Calculated properties

## TiPd3 in I4/mmm, V_Ti[0] defect, simulation box of 32 atoms
r2SCAN+SOC results
density of states within about 0.4 eV of the Fermi level: 0.693 states/eV per atom

## BaAu2Sn in P6_3/mmc, Cu_Au defect, 25% Cu doping
r2SCAN+SOC results
density of states within about 0.4 eV of the Fermi level: 0.392 states/eV per atom

## PtGeTe in Pca2_1, (010) surface, 12.6 Å thick layer
HSE06 results
theoretical smallest direct gap: 0.713 eV

## NiTa2F12 in P-1, nanosheet, 2L
LDA+U results
largest spin moment on one atom: 1.781 μB

## tetragonal dichromium boride, C_B defect, 1 of 8 replaced
PET-MAD-S 1.6 (machine-learned potential) results
substitution energy: 1.10 eV

## MgB2C2 in Pnnm, (001) surface, 8.3 Å thick layer
PBEsol results
ionization energy: 5.14 eV

## Y2Pd6B in Fm-3m, Zn substituting for Pd, 1 in 24
HSE06 results
density of states within about 0.4 eV of the Fermi level: 0.335 states/eV per atom

## Ag4Cu in Cmcm, (001) surface, 8.0 Å thick layer
r2SCAN results
surface energy: 1.06 J/m2

## Ba2CdB2O6, (100)-oriented film, ≈8-Å-thick layer
HSE12s results
ionization energy: 5.36 eV

## YbAuSb, (10-10)-oriented film, ≈8-Å-thick layer
r2SCAN results
remark: 4f levels left out
electron affinity: 4.41 eV

## Hf2Mn3Ge in R-3m, V_Mn[0] defect, 24-atom cell, chemical potentials of the pure elements
PBEsol results
defect formation energy: 2.49 eV

## ScZr4Cu in P4/mmm, (110) surface, 8.9 Å thick layer
rMS-RPBEl results
remark: doubtful: it includes the strain energy of another functional's geometry
surface energy: 1.48 J/m2

## Pd13Au3 in Amm2, Fe substituting for Pd (site 1 of 7), 1 in 26
r2SCAN results
density of states within about 0.4 eV of the Fermi level: 1.091 states/eV per atom
spin polarisation near the Fermi level: -30.30 %
largest spin moment on one atom: 3.654 μB

## Nb2Co3Ag in Ama2, Ag_Co[0] defect (site 1 of 3), simulation box of 36 atoms
PBEsol results
density of states within about 0.4 eV of the Fermi level: 1.196 states/eV per atom

## CsRb3K2Bi2 in P3m1
GW (G₀W₀@r2SCAN) results
theoretical widest gap near the Fermi level: 0.303 eV
theoretical gap between filled and empty levels: 0.303 eV

## LiNbO3-type ZnGeO3 in R3c, Rh substituting for Zn, 1 in 8
MACE-MPA-0 (machine-learned potential) results
substitution energy: 2.51 eV

## Mg3Ge2 in P4_32_12, (100) surface, 10.6 Å thick layer
r2SCAN results
remark: doubtful: it includes the strain energy of another functional's geometry
surface energy: 0.64 J/m2

## Bi6Sb4SeS in C2/m
SOGGA results
volume: 29.0 Å³/atom

## Zr3C2N in P-3m1, (10-10) surface, 11.4 Å thick layer
HSE06 results
work function: 4.20 eV

## MgPt8 in I4/mmm, Ag_Pt defect (next to 1 Mg and 11 Pt), 1 of 24 replaced
PBEsol results
density of states within about 0.4 eV of the Fermi level: 1.006 states/eV per atom

## TiPd4Au3 in I4/mmm, H_i[0] defect, 32-atom cell, chemical potentials of the pure elements
r2SCAN+SOC results
remark: doubtful: it includes the strain energy of another functional's geometry
defect formation energy: 0.42 eV

## RhMoO5 in Pmma
HSE06 results
theoretical band gap: 0.00 eV

## TiCu8 in I4/mmm, (110) surface, 10.9 Å film
LDA results
density of states within about 0.2 eV of the Fermi level: 0.766 states/eV per atom

## YScIn2N4 in P2/m, V_In[0] defect (site 1 of 2), 32-atom cell, chemical potentials of the pure elements
MACE-MPA-0 (machine-learned potential) results
defect formation energy: 1.69 eV

## MgY2Te4 in C2/m, (010) surface, 10.6 Å film
r2SCAN results
surface energy: 0.53 J/m2

## SrZrPI in R3m
PET-OMat-S (machine-learned potential) results
energy of formation: -1.07 eV/atom

## HgAsP in P3m1, Bi_P defect, 1 of 9 replaced
r2SCAN+D3(BJ) results
lattice constant a: 3.463 Å
lattice constant c: 7.286 Å
mean distance from the doped site to its 3 nearest neighbours: 2.786 Å
change in volume per atom: 0.975 %

## ordered Cd0.375Hg0.125Zn0.5S in Pm, Li_Zn defect (site 1 of 4), 1 of 8 replaced
r2SCAN+rVV10 results
substitution energy: 0.39 eV

## CaMgZn2Se4 in Amm2
HSE06 results
energy of formation: -1.20 eV/atom

## PtAg, (10-11)-oriented film, film thickness ca. 9 Å, Miller–Bravais indices {20-21} in the hexagonal parent, Cu substitution at the outermost Ag positions
PBEsol results
mean distance to the nearest neighbour: 2.634 Å
height between the outermost atoms: 8.600 Å
distance from a replaced site to the nearest atom of the rest of the film: 2.515 Å

## Sr4Zn3Ga in Pmm2
HSE12 results
density of states within about 0.4 eV of the Fermi level: 0.615 states/eV per atom

## Si4CGe3 in Pmm2
HSE12s results
density of states within about 0.4 eV of the Fermi level: 0.032 states/eV per atom